First-principles data

GeSbTe3 [R-3]
functional: vdW-DF-cx
calculated smallest direct bandgap minus fundamental bandgap of an isolated layer: 0.41 eV
monolayer ionization potential: 4.99 eV
ΔE_vac across an isolated layer: 0.00 eV
calculated E_g(monolayer) − E_g(bulk): 0.74 eV
isolated-layer net areal moment density m/A: 0 μB per nm²

chalcopyrite MgSnAs₂ [I4̄2d]
functional: DFT-HSE06
E_form: -0.38 eV per atom

MgHfF₆ [R3̄]
functional: DFT-HSE06
calculated band gap E_g: 9.91 eV

BaHg [Pm3̄m]
functional: Ziman's formula (on r2SCAN's electron-phonon coupling, with PBEsol's spin-orbit correction)
r2SCAN phonon-limited temperature coefficient of resistivity α at 300 K with any correction for spin-orbit coupling: 0.337 % per K

Ag₄(SO₄)Te [P2₁3]
functional: an optimally tuned hybrid (PBE-based)
tuned fraction of short-range exact exchange: 22.7 %
⟨r²⟩ − ⟨r⟩² of the Wannier function used for tuning: 3.47 Å²

MgCd2Se2S [Cmc21]
functional: DFT-r2SCAN
static dielectric constant: 8.5

NaAg₄Ga₂ [I4/mmm]
functional: DFT-r2SCAN
E_form: -0.04 eV per atom

Nb₂B [I4/mcm]
functional: DFT-r2SCAN
degree of current spin polarization (negative when minority-spin dominated): 0.00 %
minimum plasma frequency over all directions: 4.10 eV
maximum directional plasma frequency ω_p,max: 5.27 eV
resistivity–MFP product: 11.5 10⁻¹⁶ Ω m²
resistivity × electron MFP, best axis: 8.2 10⁻¹⁶ Ω m²
ρλ figure of merit along the least favorable axis: 14.3 10⁻¹⁶ Ω m²

ordered Mg₀.₅Cd₀.₅Te₀.₂₅Se₀.₇₅ [C2]
functional: HSEsol
static dielectric constant: 8.1

Sc₄Bi₃Te [Cmmm]
functional: Meep, on r2SCAN
WGP extinction ratio at λ = 193 nm: 18.5 dB
wire grid polariser transmission at 193 nm: 28 %

ordered Hg₀.₂₅Zn₀.₇₅Te (210) surface [Pmn2₁]
functional: DFT-r2SCAN
surface energy per unit area: 0.23 J/m^2

AgReO4 [I41/a]
functional: Meep, on r2SCAN+rVV10 with the gap of HSE06
efficiency η of a metalens zone (λ = 532 nm): 48.1 %

Fe₆CoAl [P4/mmm]
functional: DFT-r2SCAN
volume: 11.8 Å3/atom

YNb₃O₉ [P2₁/m]
functional: DD-r2SCANH with spin-orbit coupling
E_g^dir − E_g (DD-r2SCANH): 0.06 eV

AgZn₃GaS₅ (011̄) surface [P1]
functional: DFT-r2SCAN
surface energy per unit area: 0.45 J/m^2

LaTa4O12 [Im-3m]
functional: DFT-r2SCAN
G-modulus: 117 GPa
Young's modulus: 297 GPa